Formula & Symmetry & System & Method & Distance from the Ta atom to its nearest neighbour, Se (charge +4) [Å] & Distance from the Ta atom to its nearest neighbour, Se (charge +1) [Å] & Distance from the Ta atom to its nearest neighbour, Se (charge -1) [Å] & Distance from the Ta atom to its nearest neighbour, Se (charge -2) [Å] \\
\hline
monoclinic As$_2$Se$_3$ & P2$_1$/c, monoclinic & Ta interstitial (Ta$_{\mathrm{i}}$) & r2SCAN+rVV10 & 2.43 & 2.42 & 2.47 & 2.49 \\